compound; space group; functional; result
SnAgNa₂Cl₆; R3; r2SCAN+rVV10; E_f -1.43 eV/atom
PrNiO3; Pnma; r2SCAN+U; "5d-projected electron count per Pr site in the occupied bands 1.2; praseodymium 5d band centre (filled states only, Fermi level at zero) -3.31 eV; 3d-projected electron count per Ni site in the occupied bands 8.0; nickel 3d band centre (filled states only, Fermi level at zero) -3.82 eV; 2p-projected electron count per O site in the occupied bands 4.9; oxygen 2p band centre (filled states only, Fermi level at zero) -2.97 eV"
Au₅K₇O₂; Immm; DFT (r2SCAN); "Vzz at the O nucleus 10.9 ×10²¹ V/m²; O quadrupolar asymmetry parameter ηQ 0.03; O NQCC (absolute value) 6.74 MHz; maximum oxygen nuclear quadrupole resonance (NQR) frequency 2.02 MHz"
Na₂CsSbBr₆; R3; r2SCAN shifted to the HSE06 gap + SOC; "ordinary index no at 589 nm (E ⊥ c) 2.06; refractive index along the c axis at 589 nm 2.05"